Simulation summary

* AsB in F-43m, constant hydrostatic P = −2 GPa, tension ∥ [100], other σij relaxed, σ and ε referenced to the state under P alone: r²SCAN strain enthalpy at 30% tensile strain 797.4 meV atom⁻¹, strain enthalpy at 32.5% tensile strain 903.7 meV atom⁻¹, strain enthalpy at 35% tensile strain 1009.8 meV atom⁻¹, strain enthalpy at 37.5% tensile strain 1114.3 meV atom⁻¹
* ZrN in Fm-3m, under a constant hydrostatic pressure of 4 GPa, in tension along [111], other stresses relaxed, stress and strain counted from the hydrostatic state: r²SCAN (remark: past the first instability in r2SCAN) strain enthalpy at 22.5% tensile strain 574.1 meV atom⁻¹, strain enthalpy at 25% tensile strain 699.0 meV atom⁻¹, strain enthalpy at 27.5% tensile strain 833.4 meV atom⁻¹, strain enthalpy at 30% tensile strain 976.0 meV atom⁻¹, strain enthalpy at 32.5% tensile strain 1125.9 meV atom⁻¹, strain enthalpy at 35% tensile strain 1282.3 meV atom⁻¹
* GaSb in F-43m, (111)[11-2] shear test under a steady hydrostatic tensile preload of 2 GPa, otherwise free to deform, stress and strain zeroed after preloading: r²SCAN strain enthalpy at 42% shear strain 265.2 meV atom⁻¹, strain enthalpy at 45.5% shear strain 294.1 meV atom⁻¹
* CoAl in Pm-3m, under a constant hydrostatic pressure of 4 GPa, in shear on (110) along [001], other stresses relaxed, stress and strain counted from the hydrostatic state: r²SCAN (remark: run without spin, though a magnetic state lies lower at the highest stress) strain enthalpy at 1.4% shear strain 1.1 meV atom⁻¹, strain enthalpy at 3.5% shear strain 7.2 meV atom⁻¹, strain enthalpy at 7% shear strain 28.7 meV atom⁻¹, strain enthalpy at 10.5% shear strain 63.1 meV atom⁻¹, strain enthalpy at 14% shear strain 108.4 meV atom⁻¹, strain enthalpy at 17.5% shear strain 162.5 meV atom⁻¹